Calculated properties

the gas-phase reaction InH3(PMe3) → InH3 + PMe3 by a collision-limit estimate on CCSD(T)//PBE0-D3(BJ) (remark: not checked against measurements) => upper-limit estimate of log10(k$_∞$ / s⁻¹) at T = 200 °C 7.7, upper-limit estimate of log10(k$_∞$ / s⁻¹) at T = 300 °C 9.3, upper-limit estimate of log10(k$_∞$ / s⁻¹) at T = 400 °C 10.4
MoNI$_2$* → MoI$_2$* + N* on the Mo/N-terminated β-Mo$_2$N(001) surface by harmonic transition-state theory on RPBE//rev-vdW-DF2 (remark: the program warned about an electronic state; only an estimate, as no saddle converged) => log10 of the site-normalized backward rate constant in s⁻¹ at unit coverages, 300 °C 1.8